LC-ωPBE-D3(BJ)/SMD//B3LYP-D4 run on Si-N bond cleavage in Si(NHSiH₃)(NH₂)₂-NH₂ (silicon nitride cluster model) by HO₂⁻ in water, O-O bond of HO₂⁻ retained, microsolvated by 3 extra waters, 1 mol/L etchant, associative route (remark: this method missed its lab check) finished: Gibbs free energy of association of the separated reactants into the reactant complex at 25 °C = 19.4 kJ mol⁻¹, free energy of the Si–O bond-forming transition state TS1 relative to the isolated reactants at 25 °C = 41.3 kJ mol⁻¹, Gibbs free energy at 25 °C of adduct intermediate Int1 referenced to the infinitely separated reactants = 38.8 kJ mol⁻¹, relative Gibbs energy of TS2 (hydrogen transfer, 25 °C, separated reactants as zero) = 34.3 kJ mol⁻¹, relative free energy at 25 °C of the adduct formed as the second intermediate, with the sum of the isolated reactants set to zero = 11.7 kJ mol⁻¹, G_rel of the 3rd TS (Si-N bond-breaking step, T = 25 °C, zero at isolated reactants) = 17.0 kJ mol⁻¹
HSE06 run on C_O defect near the interface between amorphous SiO₂ and the amorphous InGaZnO₄ beneath it, z = 1.2 Å into amorphous SiO₂, with z = 0 at interface 1 (remark: one site in one model; a metastable level; a nearby site is lower; a lower state of another sort isn't counted; includes a wider rearrangement of the stack; this method missed its lab check) finished: ε(+3/+2) − E_VBM, a-InGaZnO₄ = 0.94 eV
rev-vdW-DF2 run on the reaction Si3H8* → SiH3SiHSiH3* + H* on Si-terminated NbSi2(10-12) precovered with 16.3 F per nm², 1.53 nm² cell (remark: the layer has a lower arrangement that the search missed; the surface itself rearranges; counts from the reactant's rearranged layer; may include a further rebuilding of the surface) finished: dTS(Si-H), breaking bond = 1.86 Å, magnitude of the TS imaginary frequency with the slab atoms held fixed = 806 cm-1, net Bader charge on the adsorbate in the activated complex = 0.10 e, zero-point vibrational energy correction to the forward reaction barrier = -0.06 eV
r²SCAN run on tetragonal dititanium nitride (space group P4₂/mnm), vacancy-mediated migration of cadmium, substituting for Ti, as a complex with a vacant Ti site finished: local magnetic moment on Cd in the most stable configuration = 0 Bohr magnetons, ground-state relaxation volume = 2.0 Å^3, nearest cadmium-nitrogen separation in the lowest-energy state = 2.45 Å, nearest cadmium-titanium separation in the lowest-energy state = 2.73 Å